Calculated properties

aminated monoclinic HfO2(001), with 3.8 bridging NH2 and 3.8 bridging OH per nm², band of the O-H stretch of hydrogen-bonded OH bonded to two Hf (4 modes per cell), 1.1 nm² cell / DFT-PBEsol (remark: such values missed their lab check in r2SCAN+rVV10) / intensity-weighted centroid of the harmonic frequencies: 2784 1/cm
aqueous conversion of [Hf(C2H4NO2)(OH)3(H2O)2] (distorted pentagonal bipyramidal, singlet, ligand bound by 1 O on N and 1 carbonyl O, protonated at amide N) to [Hf(C2H4NO2)(OH)3] (trigonal bipyramidal, singlet, ligand bound by 1 O on N and 1 carbonyl O, protonated at amide N), balanced by liquid water; ligand, in any protonation state: acetohydroxamate / ωB97M-V/SMD//B3LYP-D4 with no outer waters (remark: not checked against measurements) / ΔG⦵ at 25 °C: -1.0 kJ mol⁻¹
amorphous In-Ga-Zn oxide (In:Ga:Zn = 2:2:1), O atom (bonded to 1 Ga and 2 Zn; 3.39 Å from the defect) at interstitial H (charge -1; as H on metal; nearest metals Zn at 1.7 Å, Ga at 1.7 Å, Ga at 3.1 Å, Ga at 3.4 Å and Zn at 3.5 Å) / HSE06 on r2SCAN geometries (remark: such values missed their lab check; a learned potential made the glass; usually not the lowest form at this charge) / ¹⁷O NMR quadrupolar coupling parameter C_Q: 3.99 MHz
gaseous SbCl2(OMe) / PBE0-D3(BJ) / R(Sb-Cl), central atom-ligand: 2.351 Å / R(Sb-O), central atom-ligand: 1.925 Å / IAO charge on the central Sb: 1.22 e / atoms-in-molecules (AIM) charge of the central Sb atom: 1.72 e
silicon (Si), C interstitial adjacent to a substitutional Ga dopant, charge 0, spin 1/2, about C2v symmetry, nucleus: C with 2 Si at 1.82 Å and 1 Ga at 1.92 Å, part of the defect and with the most spin / r2SCAN on HSE06 geometries / spin-up minus spin-down electron count in the atom's Voronoi cell: 0.607 electrons
the gas-phase ligand exchange ZnCl2 + Al(C2H5)3 → Zn(C2H5)Cl + Al(C2H5)2Cl / PBE0-D3(BJ)//ωB97X-D3(BJ) (remark: not checked against measurements) / enthalpy change from reactants to products at 298 K: -50.0 kJ mol⁻¹
the (43-73) twin boundary in hcp Ru / LAK + Landauer transport (remark: the same calculation in r2SCAN missed its lab check; a lower structure may exist) / AR: 0.654 fΩ m² / mean electron reflection probability: 50.3 % / Landauer conductance divided by cross-sectional area: 0.7696 ×10¹⁵ S/m²
monoclinic zirconia [P2₁/c], H interstitial adjacent to a F interstitial, charge +1, spin 1/2, about C1 symmetry, nucleus: O with 3 Zr at 2.07 to 2.18 Å and 1 O at 2.25 Å, 2.25 Å from the atom with the most spin / DFT-HSE06 / smallest-magnitude principal value of the ¹⁷O hyperfine tensor: -17.2 MHz / oxygen-17 hyperfine interaction tensor eigenvalue with the middle absolute value: -18.1 MHz / principal component of A(¹⁷O) with the largest absolute value: -116 MHz / core-polarization contribution to the ¹⁷O isotropic hyperfine coupling constant: 28.0 MHz
3C-silicon carbide [F4̄3m], B interstitial, charge +1, no free-carrier scattering, 1e20 defects/cm³ / HSE06 (partly with r2SCAN force constants) + T-matrix and Boltzmann transport (remark: the same calculation in r2SCAN missed its lab check on dopants that give free carriers; the defect's scattering is probably a little low; may not be converged in the phonon mesh; from a small supercell, whose images affect the defect strongly) / lattice thermal conductivity at 300 K with defect scattering from force-constant changes only (defect mass neglected): 328 W/mK
polar orthorhombic (Pca21) ZrO₂ with Gd on 6.25% of the cation sites and compensating vacancies on 1.56% of the O sites, clamped to the polar phase's (001) plane at +1% biaxial strain, in its own lowest orientation, one quasi-random Zr30Gd2O63 cell / r2SCAN+rVV10 (remark: not checked against measurements) / pseudocubic short-axis length: 5.064 Å / median of the three pseudocubic lattice parameters: 5.139 Å / long-axis lattice parameter of the pseudocubic cell: 5.330 Å
two-dimensional MoS₂ monolayer, one impact of a neutral 5 eV H atom, incident along the normal, on a line that passes 1.44 Å from S at the top and 1.89 Å from S at the top, slab at 0 K, at the moment of the greatest force on the projectile / RPBE on r2SCAN geometries (remark: not checked against measurements; one trajectory, not a mean) / system potential energy measured from that of the unperturbed target and the free projectile: 0.63 eV
H elimination from cyclo[CH₂CH₂CH₂CH₂CH₂CH₂CH₂CH₂]* to give cyclo[CH₂CH₂CH₂CH₂CH₂CH₂CH₂CH]* + H* on the Si-terminated (011) face of IrSi (b < a < c) / optB88-vdW//rev-vdW-DF2 (remark: the same calculation in rev-vdW-DF2 missed its lab check) / transition-state energy relative to the adsorbed reactant: 1.18 eV / transition-state energy referenced to the vapour-phase reactant: 0.41 eV
OH-terminated amorphous SiO₂ (4.1 OH nm⁻²), band of the antisymmetric deformation of CH3 bonded to C (2 modes per cell) at the reacting site after the step O-H* + Si(nPr)Cl3 → O-Si(nPr)Cl2* + HCl, 1.5 nm² cell / r2SCAN+rVV10 (remark: such values missed their lab check in r2SCAN+rVV10; one small patch, and a learned potential made the glass; the product may have lower forms) / harmonic wavenumber of the lowest mode in the band: 1488 1/cm / max. harmonic freq. in the band: 1495 1/cm
reduced-density amorphous InGaZnO₄ (ρ = 4.75 g cm⁻³), In atom (bonded to 5 O; 2.72 Å from the defect) at interstitial H (charge -1; as a hydroxyl; nearest metals Zn at 2.5 Å, In at 2.7 Å, In at 2.7 Å, Ga at 2.9 Å and Ga at 3.6 Å) / DFT-r2SCAN (remark: not checked against measurements; a learned potential made the glass; it may ionize in a larger cell; metals trap two of the electrons, and in HSE06 such forms are almost never as stable as charge +1; without the cell's charged background, about 0.2 eV higher per unit of positive charge; with the core hole its sign may differ) / In 1s BE shift (initial state only) vs. mean In BE of the defect-free film: -0.37 eV / initial-state chemical shift of the In 1s XPS binding energy from the same atom's defect-free value: 0.04 eV
polar orthorhombic (Pca21) ZrO2 with Ba on 3.12% of the cation sites and compensating vacancies on 1.56% of the O sites, stress-free, one quasi-random Zr31BaO63 cell, uniform polarization reversal with oxygen crossing the cation planes, through Pbcm / r2SCAN+rVV10 / average relative displacement of anions and cations on polarization reversal: 0.678 Å / mean effective charge of an anion over its switching displacement: -2.03 e
sapphire (alumina), vanadium at the Al position, charge -1, 3 unpaired electrons, no free-carrier scattering, 1e20 defects/cm³, averaged over directions / PBEsol (partly with r2SCAN force constants) + T-matrix and Boltzmann transport (remark: the same calculation in r2SCAN missed its lab check on dopants that give free carriers; leaves out scattering by the defect's spin or reorientation) / lattice thermal conductivity κL at 300 K in the mass-only approximation for defect scattering: 34.4 W/mK
the gas-phase dissociative electron attachment e⁻ + CF3CH2CF3 → CF3CHCF3⁻ + H, parent molecule: 1,1,1,3,3,3-hexafluoropropane / CCSD(T)//ωB97X-D3(BJ) (remark: not checked against measurements) / thermochemical onset at 0 K: 1.94 eV
Si₂H₆(a) → SiH₃SiH₂(a) + H(a) on the Mo(110) surface with a preadsorbed fluorine density of 10.7 atoms/nm², 1.12 nm² cell / rev-vdW-DF2 (remark: this method missed its lab check on clean surfaces' barriers; the layer rearranges into a higher form than its reference, and a lower one may exist; an adsorbed state may be short-lived; it may split as it lands; the layer has a lower arrangement that the search missed) / transition-state energy relative to the adsorbed reactant: 0.07 eV
bare (001) surface of C54-TiSi₂, surface Si atom (bonded to Si and 4 Ti, and to Si of the adsorbate; level with the adsorbate-free surface's top heavy atom; one of 2 alike) beside reacted SiH2Cl2 (split into SiH2 (on Si and Ti) and 2 × Cl (on Ti)), coverage 0.64 per nm² / PBEsol ΔSCF on r2SCAN+rVV10 geometries (remark: its lab check passed, but had no case like this; the thin slab distorts; the surface is metastable, as it has a lower form; other products may be lower) / EB(Si 2p3/2) (EF = 0, calibrated to one experimental line): 99.34 eV / Si 2p3/2 chemical shift referenced to the substrate's own Si 2p3/2 line: 0.18 eV
isolated neutral Ne–Br atom pair, lowest electronic state found, relative to the separate atoms / scalar-relativistic MP2 (remark: not checked against measurements) / pair interaction energy at an interatomic distance of 0.45 Å: 972.7 eV / pair interaction energy at an interatomic distance of 0.5 Å: 724.6 eV / pair interaction energy at an interatomic distance of 0.6 Å: 425.4 eV / pair interaction energy at an interatomic distance of 0.7 Å: 252.4 eV / pair interaction energy at an interatomic distance of 0.8 Å: 149.3 eV / pair interaction energy at an interatomic distance of 0.9 Å: 90.09 eV
gas-phase abstraction Ru(C6H6)(chd) + OH → Ru(cyclo[CH2CHCHCHCHCH])(C6H6) + H2O, chd: 1,3-cyclohexadiene / PW6B95-D3(BJ)//ωB97X-D3(BJ) (remark: the same calculation in ωB97M-V missed its lab check on activation energies; part of the path wasn't followed, so the barrier may be higher) / 298 K activation enthalpy for the doublet channel measured from the separated-reactant asymptote: -63.2 kJ mol⁻¹
gaseous N2H⁻, singlet, in loosely held pieces, anion of: diazenyl radical / ωB97X-D3(BJ) / mode 1 harmonic frequency (3 modes sorted low to high): 92 1/cm / mode 2 harmonic frequency (3 modes sorted low to high): 96 1/cm / mode 3 harmonic frequency (3 modes sorted low to high): 2496 1/cm
Ruddlesden-Popper Sr₃Ti₂O₇ with 2 Sr replaced by Pb per 2 formula units, lowest arrangement found, stress-free, space group P-1, the ideal Ruddlesden-Popper cell's axes a ≤ b / PBEsol on r2SCAN+rVV10 geometries (remark: this method missed its lab check) / ε∞,aa: 6.42 / ε∞ (E ∥ b): 6.20 / cc component of the high-frequency dielectric tensor ε∞: 6.11
amorphous InGaZnO_x (In/Ga/Zn molar ratio 1/1/2), O atom (bonded to 1 In and 3 Zn; 2.85 Å from the defect) at an O vacancy holding one H (charge +1; as H on metal; the missing O was bonded to 2 Ga and 1 Zn; nearest metals Ga at 1.7 Å, Ga at 1.9 Å, Zn at 2.0 Å, In at 3.2 Å and Zn at 3.4 Å) / HSE06 on r2SCAN geometries (remark: such values missed their lab check; a learned potential made the glass; the sign means little, as η is near 1) / ¹⁷O NMR quadrupolar coupling parameter C_Q: -1.84 MHz